Calculated properties

When N on O's site near the interface of amorphous HfO2 on amorphous InGa3Zn2O8 (0.6 Å into the amorphous InGa3Zn2O8 from interface 1) is calculated with r²SCAN (remark: one site in one model; a metastable level in HSE06; the glass itself may hold the carrier; includes a wider rearrangement of the stack; the same calculation in HSE06 missed its lab check), the +4/+3 CTL referenced to the VBM of amorphous InGa₃Zn₂O₈ is 1.14 eV.

When C on O's site near the interface of amorphous Al2O3 on amorphous InGa3Zn2O8 (1.0 Å into the amorphous InGa3Zn2O8 from interface 1) is calculated with TASK (remark: one site in one model; a metastable level in HSE06; the glass itself may hold the carrier; a nearby site is lower; a lower state of another sort isn't counted; includes a wider rearrangement of the stack; an unsure charge correction; the same calculation in HSE06 missed its lab check), the +6/+4 CTL referenced to the VBM of amorphous InGa₃Zn₂O₈ is 2.45 eV.